| formula | symmetry | case | functional | remark | result |
|---|---|---|---|---|---|
| Ca2IrO4 | P-62m | - | r²SCAN | the magnetic order is undecided | highest magnetic moment on any atom 0.45 Bohr magnetons; saturation magnetisation μ_0M_s 0.05 T; magnitude of the spin polarisation of the Fermi-level density of states 41 %; energy change from FM to the most stable non-FM ordering -4 meV per magnetic atom |
| PbNd6Ge2S14 | P3 | H_i defect | the study of a defect (r2SCAN, against HSE06's band edges) | - | ΔH_f of the defect at E_F = E_VBM + E_g/2 in its most favorable growth limit 1.46 eV |
| Ta6Ir7Ge2As5 | P1 | - | r²SCAN | - | formation energy -0.60 eV atom⁻¹ |
| TiGaGe | P4/nmm | - | r²SCAN | - | volume per atom 16.8 A^3/atom |
| metacinnabar (HgS) | - | - | HSEsol | - | magnetic moment per atom 0.00 μB/atom |
| KSiON | Cmce | - | HSE | - | calculated E_g 4.37 eV |
| (101)-oriented RbAcSiO4 surface | Pnma | - | r²SCAN | - | specific surface energy 0.75 J/m^2 |
| Zn4B6O13 | I-43m | - | a calculation of effective masses (r2SCAN on HSE06's structure, without spin-orbit coupling) | - | energy separation between the highest and second-highest valence bands at the VBM k-point 0.30 eV |